HSE predicts that F on O's site next to interstitial H in theta-Al2O3 [C2/m] (charge +1, spin 1/2, on the O site with 3 Al at a mean 1.83 Å, about C1 symmetry, nucleus: F with 3 Al at 1.86 to 2.13 Å, part of the defect, 2.19 Å from the atom with the most spin) (remark: this charge is never the stable one; in a test radical the isotropic part was over 25% off the all-electron value) has a smallest-magnitude principal value of the ¹⁹F hyperfine tensor of 307 MHz, an intermediate-magnitude principal value of the ¹⁹F hyperfine tensor of 308 MHz, a ¹⁹F principal hyperfine coupling constant (largest in magnitude) of 448 MHz and a core contribution to the ¹⁹F Fermi-contact hyperfine coupling of -24.2 MHz.